gaseous Ni(vtms)(CO)3⁺, doublet, cation of: tricarbonyl(vinyltrimethylsilane)nickel / ωB97X-D3(BJ) / shortest Ni-C distance (center to ligand): 1.972 Å / longest Ni-C distance (center to ligand): 2.311 Å / smallest C-Ni-C angle: 98 degrees / largest C-Ni-C angle: 117 degrees / smallest C-Ni-vtms angle: 112 degrees / largest C-Ni-vtms angle: 114 degrees